formula & symmetry & method & volume [Å³ per atom] \\
\hline
Sr2NpVO6 & P21/c & r²SCAN+U & 13.6 \\
Rb$_3$Hg$_2$Br$_7$ & No. 65 & r²SCAN+rVV10 & 34.4 \\
CsH2Br3 & C2/c & r²SCAN+rVV10 & 27.1 \\
ZrTi$_5$Co$_4$ & No. 123 & r2SCAN & 14.6 \\